First-principles data

Q: What does r²SCAN give for Co3Ag4Cu5 (space group P3m1)?
A: The magnetic moment per atom is 0.46 Bohr magnetons per atom.

Q: What does HSE06 give for Y5CoLi4 (space group P4/mmm)?
A: The magnetic moment per atom is 0.14 Bohr magnetons per atom.

Task: estimate the r²SCAN result for MnIrO4 (space group P2/m) (biaxially strained by -1% in the (100) plane) (remark: doubtful).
Answer: magnetic moment per atom 0.34 Bohr magnetons per atom

Task: estimate the PBEsol result for USbBi (space group P4/nmm) (+3.6% biaxial strain in the (001) plane, other dimensions held).
Answer: magnetic moment per atom 0.00 Bohr magnetons per atom